[DFT (r2SCAN)] BaMg2In2N4 (I41/a, No. 88): density ρ = 5.66 g cm⁻³, energy above the lowest-energy combination of other phases = 25 meV atom⁻¹, cohesion energy = 3.85 eV per atom